Computed values

At the r²SCAN+rVV10 level, the reaction Si-H* + SiH2I2 → Si-I* + SiH3I on Si(100)-(2×1), with one H on each dimer atom (1.18 nm² cell) shows a d(Si–I) of the new bond in the product of 2.48 Å.